Q: What does DFT (r2SCAN) give for the orthorhombic Sn4RhLa2 (110) surface (Amm2) (t_film = 6.5 Å)?
A: The mean distance to the nearest neighbour is 2.799 Å, the distance between the film's outermost nuclei is 4.929 Å and the shortest distance between two atoms is 2.599 Å.

Q: What does HSE06+D3 give for a sheet of SiTe (Cmc21) (3 layers)?
A: The mean distance to the nearest neighbour is 2.445 Å, the height between the outermost atoms is 19.48 Å and the mean spacing of the layers is 7.520 Å.

Task: estimate the DFT (r2SCAN) result for the tetragonal W8Nb (100) surface (I4/mmm) (t_film = 9.5 Å).
Answer: mean distance to the nearest neighbour 2.651 Å, distance between the film's outermost nuclei 7.862 Å and shortest distance between two atoms 2.537 Å

Q: What does DFT (r2SCAN) give for the monoclinic Mo2As3 (100) surface (P2_1/m) (t_film = 12.0 Å)?
A: The mean distance to the nearest neighbour is 2.488 Å, the distance between the film's outermost nuclei is 9.727 Å and the shortest distance between two atoms is 2.386 Å.

Task: estimate the DFT-PBEsol result for the orthorhombic calcium iridate (110) surface (Cmcm) (t_film = 12.1 Å).
Answer: mean distance to the nearest neighbour 2.011 Å, distance between the film's outermost nuclei 11.36 Å and shortest distance between two atoms 1.838 Å

Q: What does DFT (r2SCAN) give for the cubic GaRhVTi (110) surface (F-43m) (t_film = 4.3 Å)?
A: The mean distance to the nearest neighbour is 2.476 Å, the distance between the film's outermost nuclei is 2.332 Å and the shortest distance between two atoms is 2.381 Å.

Task: estimate the hybrid DFT (HSE06) result for the (100) surface of MgCd2S2Se (Imm2) (4.1 Å film).
Answer: mean distance to the nearest neighbour 2.434 Å, distance between the film's outermost nuclei 4.635 Å and shortest distance between two atoms 2.361 Å

Task: estimate the DFT (r2SCAN) result for the hexagonal In3NiRh2Y3 (10-10) surface (P-62m) (t_film = 12.8 Å).
Answer: mean distance to the nearest neighbour 2.767 Å, distance between the film's outermost nuclei 11.34 Å and shortest distance between two atoms 2.656 Å

Task: estimate the hybrid DFT (HSE06) result for the monoclinic Sn2CaRb2Se4 (010) surface (C2/m) (t_film = 8.3 Å).
Answer: mean distance to the nearest neighbour 2.757 Å, distance between the film's outermost nuclei 7.049 Å and shortest distance between two atoms 2.514 Å

Q: What does DFT (r2SCAN) give for the (110) surface of TiPd4 (I4/m) (13.1 Å film)?
A: The mean distance to the nearest neighbour is 2.694 Å, the distance between the film's outermost nuclei is 11.99 Å and the shortest distance between two atoms is 2.645 Å.

Task: estimate the DFT (r2SCAN) result for the orthorhombic Ga4CoIrSc2 (010) surface (Amm2) (t_film = 10.2 Å).
Answer: mean distance to the nearest neighbour 2.510 Å, distance between the film's outermost nuclei 8.328 Å and shortest distance between two atoms 2.381 Å

Task: estimate the DFT (r2SCAN) result for the orthorhombic Au3Pd4 (001) surface (Immm) (t_film = 9.9 Å).
Answer: mean distance to the nearest neighbour 2.756 Å, distance between the film's outermost nuclei 8.333 Å and shortest distance between two atoms 2.743 Å

Task: estimate the DFT (r2SCAN) result for the monoclinic Ga2In3Mg4 (110) surface (C2/m) (t_film = 8.0 Å).
Answer: mean distance to the nearest neighbour 2.832 Å, distance between the film's outermost nuclei 6.921 Å and shortest distance between two atoms 2.742 Å

Q: What does r2SCAN+D3(BJ) give for a sheet of YPSe4 (P-1) (1 layer)?
A: The mean distance to the nearest neighbour is 2.304 Å, the height between the outermost atoms is 5.514 Å, the lattice constant a is 6.631 Å and the lattice constant b is 6.859 Å.

Q: What does DFT (r2SCAN) give for the (10-10) surface of RuCu2Al6 (P-3m1) (10.5 Å film)?
A: The mean distance to the nearest neighbour is 2.449 Å, the distance between the film's outermost nuclei is 9.178 Å and the shortest distance between two atoms is 2.398 Å.

Task: estimate the DFT (r2SCAN) result for the tetragonal InPd2Th2 (100) surface (P4/mbm) (t_film = 15.6 Å).
Answer: mean distance to the nearest neighbour 2.905 Å, distance between the film's outermost nuclei 14.10 Å and shortest distance between two atoms 2.803 Å

Task: estimate the DFT (r2SCAN) result for the tetragonal Ga4CuY5 (101) surface (P4/mmm) (t_film = 6.8 Å).
Answer: mean distance to the nearest neighbour 2.873 Å, distance between the film's outermost nuclei 5.883 Å and shortest distance between two atoms 2.512 Å

Q: What does DFT (r2SCAN) give for the (11-20) surface of Ta4GaGeC2 (P-6m2) (4.7 Å film)?
A: The mean distance to the nearest neighbour is 2.242 Å, the distance between the film's outermost nuclei is 3.668 Å and the shortest distance between two atoms is 2.058 Å.

Task: estimate the DFT-PBEsol result for a (110) film of Mg2Rh (about 11 Å thick, with Al for the outermost Mg).
Answer: mean distance to the nearest neighbour 2.574 Å, height between the outermost atoms 8.729 Å and distance from a replaced site to the nearest atom of the rest of the film 2.513 Å

Task: estimate the hybrid DFT (HSE06) result for the monoclinic Al2InP2As (010) surface (Cm) (t_film = 10.0 Å).
Answer: mean distance to the nearest neighbour 2.391 Å, distance between the film's outermost nuclei 8.519 Å and shortest distance between two atoms 2.313 Å

Task: estimate the DFT (r2SCAN) result for the hexagonal Ti3Zr3SiAs2 (10-10) surface (P-62m) (t_film = 6.0 Å).
Answer: mean distance to the nearest neighbour 2.626 Å, distance between the film's outermost nuclei 4.514 Å and shortest distance between two atoms 2.519 Å

Task: estimate the DFT (r2SCAN) result for the tetragonal CuNb5 (110) surface (P4/mmm) (t_film = 7.0 Å).
Answer: mean distance to the nearest neighbour 2.740 Å, distance between the film's outermost nuclei 4.608 Å and shortest distance between two atoms 2.701 Å

Task: estimate the r2SCAN+D3(BJ) result for a two-dimensional crystal of 1T-tantalum ditelluride (P-3m1) (thickness of 2 layers).
Answer: mean distance to the nearest neighbour 2.788 Å, height between the outermost atoms 10.51 Å and mean spacing of the layers 6.898 Å

Q: What does DFT-PBEsol give for a film, in (001) orientation, of AlBiO3 (~10 Å thick, indexed on the ordered crystal's axes, outermost Bi replaced by Y)?
A: The mean distance to the nearest neighbour is 1.847 Å, the height between the outermost atoms is 7.708 Å and the distance from a replaced site to the nearest atom of the rest of the film is 2.105 Å.

Task: estimate the DFT (r2SCAN) result for the rhombohedral SnCaN2 (11-20) surface (R-3m) (t_film = 13.2 Å).
Answer: mean distance to the nearest neighbour 2.242 Å, distance between the film's outermost nuclei 11.90 Å and shortest distance between two atoms 2.121 Å

Task: estimate the DFT (r2SCAN) result for the tetragonal Ni2ScP2 (100) surface (I4/mmm) (t_film = 3.7 Å).
Answer: mean distance to the nearest neighbour 2.257 Å, distance between the film's outermost nuclei 2.202 Å and shortest distance between two atoms 2.171 Å

Task: estimate the DFT-PBEsol result for the monoclinic Sn2Au5Sb2 (010) surface (C2/m) (t_film = 8.9 Å).
Answer: mean distance to the nearest neighbour 2.726 Å, distance between the film's outermost nuclei 7.754 Å and shortest distance between two atoms 2.679 Å

Q: What does r2SCAN+rVV10 give for a two-dimensional crystal of trigonal nickel perrhenate (P-3m1) (thickness of 2 layers)?
A: The mean distance to the nearest neighbour is 1.746 Å, the height between the outermost atoms is 12.88 Å and the mean spacing of the layers is 6.042 Å.

Q: What does DFT (r2SCAN) give for the (010) surface of Ti2Ta4Nb (P-1) (18.3 Å film)?
A: The mean distance to the nearest neighbour is 2.750 Å, the distance between the film's outermost nuclei is 17.05 Å and the shortest distance between two atoms is 2.627 Å.

Task: estimate the r2SCAN+rVV10 result for a two-dimensional crystal of alpha-ruthenium(III) iodide (R-3) (layer count 1).
Answer: mean distance to the nearest neighbour 2.669 Å, height between the outermost atoms 3.050 Å and lattice constant a 6.835 Å

Q: What does DFT (r2SCAN) give for the (001) surface of Te (Pm-3m) (9.7 Å film)?
A: The mean distance to the nearest neighbour is 3.033 Å, the distance between the film's outermost nuclei is 6.067 Å and the shortest distance between two atoms is 3.033 Å.

Q: What does DFT (r2SCAN) give for the tetragonal NbSiSb (100) surface (P4/nmm) (t_film = 7.3 Å)?
A: The mean distance to the nearest neighbour is 2.648 Å, the distance between the film's outermost nuclei is 5.621 Å and the shortest distance between two atoms is 2.466 Å.